First-principles data

Calculations on B vacancy in Ba3(BO3)P (space group P63/mmc) with r2SCAN with HSE06 band edges (remark: further charges may be stable) yield a spectral width of the emission at T = 300 K (e⁻ capture, initial q = -2) of 0.46 eV.